Computed values

* CsKCl2 [R-3m]: MACE-MPA-0 (machine-learned potential) mean atomic volume 37.9 Å³ per atom
* ordered Mg₀.₂Zn₀.₈S₀.₈Se₀.₂ [R3m]: PBEsol softest optical mode frequency at q = 0 (negative if unstable) 38.00 1/cm
* S3 Se1 Sn1 Ta1, two-dimensional (2D) nanosheet: MS2 (remark: doubtful) work function Φ 5.40 eV
* BaPbSn2O6 [P4/mmm]: HSE06@PBE calculated Eg 2.36 eV